At the r²SCAN level, Ca6Si2O (space group P21/c) shows a bulk modulus K of 36 GPa.